First-principles data

rVV10 gives a neutral strontium-on-lead antisite in SrPb<sub>2</sub>O<sub>2</sub>Cl<sub>2</sub> [C2/m] (periodic cell with 28 atoms) a calculated widest gap near the Fermi level of 2.356 eV and a calculated gap between filled and empty levels of 2.356 eV.
HSE06 hybrid DFT predicts that CdHgTe2 [P3m1] has a calculated widest gap near the Fermi level of 0.643 eV and a calculated gap between filled and empty levels of 0.643 eV.